Crystal & System & Functional & Remark & Infrared intensity per cell for polarization perpendicular to the surface [km/mol] \\
\hline
a-SiO$_2$ surface at a coverage of 4.1 OH/nm² & band of the bend of OH bonded to Si (mixed with the antisymmetric Si-O stretch of OH bonded to Si; the 2nd highest in wavenumber of 3 such; one mode per cell) at the reacting site after the step (O)2Hf(NEtMe)2* + H2O → (O)2Hf(NEtMe)(OH)* + HNEtMe (earlier: Hf(NEtMe)4 binds at O-H and loses NEtMe as HNEtMe, then the grafted group loses NEtMe as HNEtMe to another O-H), simulation cell of 1.5 nm² & r2SCAN+rVV10 & not checked against measurements; one small patch, and a learned potential made the glass; the product may have lower forms & 21 \\